{"compound": "ordered In₀.₅Al₀.₅Se₀.₇₅Te₀.₂₅", "space_group": "Pm", "method": "r2SCAN+D3(BJ)", "average distance between Al and its 4 nearest neighbours [angstrom]": 2.517}
{"compound": "NbVC", "space_group": "C2/m", "system": "neutral V-on-Nb antisite, 36-atom cell", "method": "r²SCAN", "mean outward displacement of first-shell atoms from the defect site [angstrom]": -0.042, "maximum change in position of a host atom [angstrom]": 0.055}
{"compound": "Y2Pt3AgGe4", "space_group": "P-4m2", "system": "neutral Pt vacancy (4-fold site), 30-atom cell, from the pure elements", "method": "HSE06", "remark": "doubtful: it includes the strain energy of another functional's geometry", "energy of formation [eV]": 2.27}
{"compound": "HfTiSnS₆", "space_group": "Cm", "system": "2D sheet, 1L", "method": "HISS", "theoretical band gap Eg [eV]": 1.95}
{"compound": "CdIn₄As₄Se", "space_group": "R3m", "method": "PBEsol", "softest optical mode frequency at q = 0 (negative if unstable) [cm⁻¹]": 28.73}
{"compound": "TiF", "system": "Cl substituting for F in a sheet, 1 in 18", "method": "HISS", "average DOS within approximately ±0.4 eV of the Fermi level [states/eV per atom]": 0.236}
{"compound": "ordered In₀.₆Ga₀.₄P₀.₂As₀.₈(010) surface", "space_group": "Cm", "system": "8.3-Å-thick slab", "method": "HSE06", "ionisation energy [eV]": 5.41}
{"compound": "Hf₂Al(100) surface", "space_group": "I4/mcm", "system": "10.1-Å-thick slab", "method": "r2SCAN+rVV10+SOC", "remark": "doubtful: it includes the strain energy of another functional's geometry", "E_surf [J/m²]": 2.41}
{"compound": "Ba₉Ge₄O", "space_group": "C2/m", "method": "r²SCAN", "unit cell dimension a [angstrom]": 19.08, "unit cell dimension b [angstrom]": 5.592, "unit-cell edge length c [angstrom]": 13.49}
{"compound": "Hf₂SnS₅Se", "space_group": "Cm", "method": "rev-vdW-DF2", "effective mass of electrons [m_0]": 0.52}
{"compound": "ordered Hf₀.₅Ti₀.₅Ni", "space_group": "R3̄m", "method": "r²SCAN", "E_f [eV atom⁻¹]": -0.39}
{"compound": "ScTiSi", "space_group": "P4/nmm", "system": "vanadium atom occupying a Ti lattice site, 1 in every 8 substituted", "method": "AM05", "average DOS within approximately ±0.4 eV of the Fermi level [states/eV per atom]": 0.916}
{"compound": "CaMgAu₂(110) surface", "space_group": "P4/mmm", "system": "9.7-Å-thick slab", "method": "HISS+SOC", "remark": "doubtful", "average DOS within approximately ±0.2 eV of the Fermi level [states/eV per atom]": 0.333}
{"compound": "hollandite KCr₄O₈", "system": "Fe atom occupying a Cr lattice site, with 12.5% iron", "method": "r²SCAN", "remark": "doubtful: the run may have ended in a false, metastable or unconverged electronic or spin state", "average distance from the dopant site to its 6 nearest neighbors [angstrom]": 1.896, "volume change per atom [%]": -0.703}
{"compound": "Ba₃SnS₄", "space_group": "Pmm2", "system": "neutral S-site vacancy (next to 5 Ba and 1 Sn), 32-atom supercell", "method": "r²SCAN", "mean outward displacement of first-shell atoms from the defect site [angstrom]": -0.041, "maximum change in position of a host atom [angstrom]": 0.693}
{"compound": "Sc₂Ag₃Ga₂(110) surface", "space_group": "Cmmm", "system": "12.0-Å-thick slab", "method": "MACE-MPA-0 (machine-learned potential)", "E_surf [J/m²]": 1.07}